Pt₄Si (space group I4/m, tetragonal) was studied in TM, where its E_f equals -0.25 eV atom⁻¹.
Within rev-vdW-DF2, Hf2CAs (space group P63/mmc) is found to have an E_f of -1.10 eV atom⁻¹.